compound & space group & method & result \\
\hline
Rh$_{3}$Ca$_{2}$ & Cmce, orthorhombic & DFT (r2SCAN) & 4d orbital population per Rh atom (occupied states) 8.5; occupied Rh 4d band center relative to the Fermi level -2.22 eV \\
AuKTe & P6$_{3}$/mmc, hexagonal & r2SCAN+rVV10 & 3p orbital population per K atom (occupied states) 6.0; occupied K 3p band center relative to the Fermi level -14.66 eV; 5d orbital population per Au atom (occupied states) 9.8; occupied Au 5d band center relative to the Fermi level -4.41 eV; 5s orbital population per Te atom (occupied states) 1.8; occupied Te 5s band center relative to the Fermi level -11.87 eV \\
BaU2B2O10 & C2/m & DFT (r2SCAN) & 5p orbital population per Ba atom (occupied states) 5.9; normalized first moment of the occupied Ba 5p projected density of states about the VBM -10.19 eV; 6d orbital population per U atom (occupied states) 1.7; normalized first moment of the occupied U 6d projected density of states about the VBM -3.21 eV; 5f orbital population per U atom (occupied states) 2.5; normalized first moment of the occupied U 5f projected density of states about the VBM -1.76 eV \\
MgPd6Zn5 & Cmmm & DFT (r2SCAN) & 4d orbital population per Pd atom (occupied states) 9.6; occupied Pd 4d band center relative to the Fermi level -3.37 eV; 3d orbital population per Zn atom (occupied states) 10; occupied Zn 3d band center relative to the Fermi level -7.51 eV \\
NH$_{4}$MnPO$_{4}$·H$_{2}$O & Pnma, orthorhombic & r2SCAN+U+rVV10 & 2p orbital population per N atom (occupied states) 4.2; normalized first moment of the occupied N 2p projected density of states about the VBM -8.42 eV; 1s orbital population per H atom (occupied states) 0.4; normalized first moment of the occupied H 1s projected density of states about the VBM -8.59 eV; 3d orbital population per Mn atom (occupied states) 5.2; normalized first moment of the occupied Mn 3d projected density of states about the VBM -2.04 eV \\
Mo$_{3}$ThCs$_{2}$O$_{12}$ & Pnnm, orthorhombic & DFT (r2SCAN) & 4d orbital population per Mo atom (occupied states) 3.4; normalized first moment of the occupied Mo 4d projected density of states about the VBM -3.39 eV; 2p orbital population per O atom (occupied states) 4.7; normalized first moment of the occupied O 2p projected density of states about the VBM -1.73 eV \\
BaPtZn2Sn & I4mm & DFT (r2SCAN) & 5p orbital population per Ba atom (occupied states) 6.0; occupied Ba 5p band center relative to the Fermi level -13.45 eV; 5d orbital population per Pt atom (occupied states) 9.4; occupied Pt 5d band center relative to the Fermi level -2.87 eV; 3d orbital population per Zn atom (occupied states) 10; occupied Zn 3d band center relative to the Fermi level -7.24 eV \\
Rh$_{2}$Mg$_{2}$SrB & P4/mmm, tetragonal & DFT (r2SCAN) & 4d orbital population per Rh atom (occupied states) 8.6; occupied Rh 4d band center relative to the Fermi level -2.91 eV; 2p orbital population per B atom (occupied states) 2.6; occupied B 2p band center relative to the Fermi level -3.64 eV \\
AlCoTi & P6$_{3}$/mmc, hexagonal & DFT (r2SCAN) & 3d orbital population per Ti atom (occupied states) 3.0; occupied Ti 3d band center relative to the Fermi level -2.04 eV; 3d orbital population per Co atom (occupied states) 7.8; occupied Co 3d band center relative to the Fermi level -2.37 eV; 3p orbital population per Al atom (occupied states) 2.6; occupied Al 3p band center relative to the Fermi level -3.41 eV \\
RuLa$_{3}$Te$_{2}$ & I4/mmm, tetragonal & r2SCAN+rVV10 & 5d orbital population per La atom (occupied states) 2.0; occupied La 5d band center relative to the Fermi level -2.56 eV; 4f orbital population per La atom (occupied states) 0.2; occupied La 4f band center relative to the Fermi level -1.99 eV; 4d orbital population per Ru atom (occupied states) 7.4; occupied Ru 4d band center relative to the Fermi level -1.90 eV \\
Al$_{11}$ZnLaO$_{19}$ & P6$_{3}$mc, hexagonal & DFT (r2SCAN) & 5d orbital population per La atom (occupied states) 1.1; normalized first moment of the occupied La 5d projected density of states about the VBM -2.40 eV; 4f orbital population per La atom (occupied states) 0.2; normalized first moment of the occupied La 4f projected density of states about the VBM -1.46 eV; 3d orbital population per Zn atom (occupied states) 9.9; normalized first moment of the occupied Zn 3d projected density of states about the VBM -3.71 eV \\
MnAl (manganese aluminum) & I4$_{1}$/amd, tetragonal & DFT (r2SCAN) & 3d orbital population per Mn atom (occupied states) 5.8; occupied Mn 3d band center relative to the Fermi level -2.29 eV; 3p orbital population per Al atom (occupied states) 2.5; occupied Al 3p band center relative to the Fermi level -3.54 eV \\
Ti$_{5}$MnTe$_{10}$ & P$\bar{1}$, triclinic & r2SCAN+rVV10 & 5p orbital population per Te atom (occupied states) 4.4; occupied Te 5p band center relative to the Fermi level -3.09 eV \\
HfLa$_{3}$K$_{3}$Te$_{8}$ & R$\bar{3}$m, rhombohedral & r2SCAN+rVV10 & 3p orbital population per K atom (occupied states) 6.0; normalized first moment of the occupied K 3p projected density of states about the VBM -13.56 eV; 5d orbital population per La atom (occupied states) 1.8; 4f orbital population per La atom (occupied states) 0.2; normalized first moment of the occupied La 4f projected density of states about the VBM -0.85 eV; 5d orbital population per Hf atom (occupied states) 2.6 \\
CoTl$_{3}$Na$_{3}$O$_{8}$ & R$\bar{3}$m, rhombohedral & DFT (r2SCAN) & 2p orbital population per O atom (occupied states) 5.0; normalized first moment of the occupied O 2p projected density of states about the VBM -2.31 eV \\
Zn$_{5}$Hf & P$\bar{6}$2m, hexagonal & DFT (r2SCAN) & 5d orbital population per Hf atom (occupied states) 3.8; occupied Hf 5d band center relative to the Fermi level -2.13 eV; 3d orbital population per Zn atom (occupied states) 10; occupied Zn 3d band center relative to the Fermi level -7.99 eV \\
MgFeVP$_{4}$O$_{14}$ & P1, triclinic & r2SCAN+U & 3d orbital population per Fe atom (occupied states) 5.6; normalized first moment of the occupied Fe 3d projected density of states about the VBM -7.00 eV; 3d orbital population per V atom (occupied states) 3.0; normalized first moment of the occupied V 3d projected density of states about the VBM -2.15 eV; 3p orbital population per P atom (occupied states) 1.1; normalized first moment of the occupied P 3p projected density of states about the VBM -6.81 eV \\
In$_{2}$PtY & Cmcm, orthorhombic & DFT (r2SCAN) & 4d orbital population per Y atom (occupied states) 2.0; occupied Y 4d band center relative to the Fermi level -2.43 eV; 5d orbital population per Pt atom (occupied states) 9.0; occupied Pt 5d band center relative to the Fermi level -3.50 eV; 5s orbital population per In atom (occupied states) 1.1; occupied In 5s band center relative to the Fermi level -6.17 eV \\
Sc4GeC2Bi & P-6m2 & DFT (r2SCAN) & 3d orbital population per Sc atom (occupied states) 1.7; 4s orbital population per Ge atom (occupied states) 1.6; occupied Ge 4s band center relative to the Fermi level -8.06 eV; 4p orbital population per Ge atom (occupied states) 3.0; occupied Ge 4p band center relative to the Fermi level -2.04 eV; 2p orbital population per C atom (occupied states) 3.5 \\
Cs$_{2}$OHF & P2$_{1}$/m, monoclinic & DFT (r2SCAN) & 2p orbital population per F atom (occupied states) 5.8; normalized first moment of the occupied F 2p projected density of states about the VBM -1.64 eV \\
NiBa$_{2}$H$_{4}$ & C2/c, monoclinic & DFT (r2SCAN) & 5p orbital population per Ba atom (occupied states) 6.0; normalized first moment of the occupied Ba 5p projected density of states about the VBM -13.80 eV; 3d orbital population per Ni atom (occupied states) 9.1; normalized first moment of the occupied Ni 3d projected density of states about the VBM -1.10 eV; 1s orbital population per H atom (occupied states) 1.5; normalized first moment of the occupied H 1s projected density of states about the VBM -4.16 eV \\
MnPd3Pt & Cmcm & DFT (r2SCAN) & 3d orbital population per Mn atom (occupied states) 5.4; occupied Mn 3d band center relative to the Fermi level -2.89 eV; 4d orbital population per Pd atom (occupied states) 9.4; occupied Pd 4d band center relative to the Fermi level -2.59 eV; 5d orbital population per Pt atom (occupied states) 9.0; occupied Pt 5d band center relative to the Fermi level -2.82 eV \\
ZnAg$_{4}$F$_{7}$ & C2/m, monoclinic & DFT (r2SCAN) & 4d orbital population per Ag atom (occupied states) 9.7; occupied Ag 4d band center relative to the Fermi level -1.73 eV; 3d orbital population per Zn atom (occupied states) 9.9; occupied Zn 3d band center relative to the Fermi level -3.91 eV; 2p orbital population per F atom (occupied states) 5.7; occupied F 2p band center relative to the Fermi level -3.74 eV \\
Pt$_{5}$La$_{6}$ & C2/m, monoclinic & DFT (r2SCAN) & 5d orbital population per La atom (occupied states) 2.0; occupied La 5d band center relative to the Fermi level -2.71 eV; 4f orbital population per La atom (occupied states) 0.2; occupied La 4f band center relative to the Fermi level -2.67 eV; 5d orbital population per Pt atom (occupied states) 8.9; occupied Pt 5d band center relative to the Fermi level -3.64 eV \\
Ga$_{3}$RhZr$_{3}$Ge$_{2}$ & P$\bar{6}$2m, hexagonal & DFT (r2SCAN) & 4d orbital population per Zr atom (occupied states) 3.1; occupied Zr 4d band center relative to the Fermi level -2.61 eV; 4d orbital population per Rh atom (occupied states) 8.3; occupied Rh 4d band center relative to the Fermi level -3.40 eV; 4s orbital population per Ga atom (occupied states) 1.0; occupied Ga 4s band center relative to the Fermi level -7.75 eV \\
Zn$_{3}$Ag$_{4}$ & P6/mmm, hexagonal & DFT (r2SCAN) & 4d orbital population per Ag atom (occupied states) 9.9; occupied Ag 4d band center relative to the Fermi level -4.80 eV; 3d orbital population per Zn atom (occupied states) 10; occupied Zn 3d band center relative to the Fermi level -7.81 eV \\
FeGaB$_{2}$O$_{6}$ & R$\bar{3}$, rhombohedral & r2SCAN+U & 2p orbital population per B atom (occupied states) 1.0; normalized first moment of the occupied B 2p projected density of states about the VBM -4.81 eV; 2p orbital population per O atom (occupied states) 5.0; normalized first moment of the occupied O 2p projected density of states about the VBM -3.17 eV \\
RhGaLi$_{4}$O$_{6}$ & C2, monoclinic & DFT (r2SCAN) & 4s orbital population per Ga atom (occupied states) 0.5; occupied Ga 4s band center relative to the Fermi level -6.06 eV; 4p orbital population per Ga atom (occupied states) 0.7; occupied Ga 4p band center relative to the Fermi level -4.60 eV; 4d orbital population per Rh atom (occupied states) 6.7; occupied Rh 4d band center relative to the Fermi level -4.26 eV \\
Zn$_{3}$Pd$_{4}$MgSr$_{2}$ & P$\bar{4}$m2, tetragonal & DFT (r2SCAN) & 4d orbital population per Pd atom (occupied states) 9.7; occupied Pd 4d band center relative to the Fermi level -3.09 eV; 3d orbital population per Zn atom (occupied states) 10; occupied Zn 3d band center relative to the Fermi level -7.31 eV \\
Ir$_{3}$CoLa$_{2}$Si$_{4}$ & P$\bar{4}$m2, tetragonal & DFT (r2SCAN) & 5d orbital population per La atom (occupied states) 2.2; occupied La 5d band center relative to the Fermi level -3.03 eV; 4f orbital population per La atom (occupied states) 0.2; occupied La 4f band center relative to the Fermi level -2.09 eV; 3d orbital population per Co atom (occupied states) 7.9; occupied Co 3d band center relative to the Fermi level -1.80 eV \\
CrSmTeO$_{6}$ & P$\bar{3}$1c, trigonal & r2SCAN+U & 5d orbital population per Sm atom (occupied states) 1.1; normalized first moment of the occupied Sm 5d projected density of states about the VBM -3.78 eV; 3d orbital population per Cr atom (occupied states) 4.1; normalized first moment of the occupied Cr 3d projected density of states about the VBM -1.92 eV; 5s orbital population per Te atom (occupied states) 0.7; normalized first moment of the occupied Te 5s projected density of states about the VBM -9.88 eV \\
C22H10F6 & P21/c & r2SCAN+rVV10 & 2p orbital population per C atom (occupied states) 2.6; normalized first moment of the occupied C 2p projected density of states about the VBM -5.35 eV; 1s orbital population per H atom (occupied states) 0.7; normalized first moment of the occupied H 1s projected density of states about the VBM -6.15 eV; 2p orbital population per F atom (occupied states) 5.0; normalized first moment of the occupied F 2p projected density of states about the VBM -7.11 eV \\